r2SCAN predicts that Cu2Al3 (P-3m1) (at 600 K) has a wavenumber below which vibrational modes carry 50% of the heat current of 81 cm^-1 and a wavenumber below which vibrational modes carry 90% of the heat current of 150 cm^-1.